Task: estimate the DFT (r2SCAN) result for Ag3RuF6 (P21/c).
Answer: magnetisation 0.082 T

Q: What does DFT (r2SCAN) give for Y5GeSi2 (I4/mcm)?
A: The magnetisation is 0.046 T and the spin polarisation at Fermi level is 64 %.

Q: What does r2SCAN+rVV10 give for K2PaCl4F2 (C2/m)?
A: The magnetisation is 0.052 T.

Q: What does r2SCAN+rVV10 give for potassium lithium iridium chloride (KLiIrCl6) (P-31c)?
A: The magnetisation is 0.050 T.

Task: estimate the DFT (r2SCAN) result for the Ta-Cr-Fe compound Ta6CrFe5 (Cmmm).
Answer: magnetisation 0.28 T and spin polarisation at Fermi level 62 %

Task: estimate the DFT (r2SCAN) result for the Co-Ni-Cu compound CoNiCu2 (R3m).
Answer: magnetisation 0.65 T and spin polarisation at Fermi level -51 %

Q: What does r2SCAN+rVV10 give for sodium thallium neptunium bromide (NaTlNpBr6) (P-31c)?
A: The magnetisation is 0.11 T.

Task: estimate the DFT (r2SCAN) result for Ti5SiB2 (I4/mcm).
Answer: magnetisation 0.45 T and spin polarisation at Fermi level -26 %

Q: What does r2SCAN+rVV10 give for potassium rhenium phosphide (K6ReP4) (P63mc)?
A: The magnetisation is 0.031 T and the spin polarisation at Fermi level is 59 %.

Q: What does DFT (r2SCAN) give for lithium cerium zirconium selenide (Li4Ce3ZrSe8) (R-3m)?
A: The magnetisation is 0.12 T and the spin polarisation at Fermi level is 96 %.

Task: estimate the DFT (r2SCAN) result for MnRhSi (Pnma).
Answer: magnetisation 1.07 T and spin polarisation at Fermi level -7 %

Q: What does r2SCAN+U give for calcium copper fluoride (CaCuF4) (Pnc2)?
A: The magnetisation is 0.16 T.